Simulation summary

Q: What does r2SCAN give for HfTb2N2S2 (space group Cmce)?
A: The crystallographic density Dx is 7.95 g/cc and the formation energy with respect to competing phases is 37 meV/atom.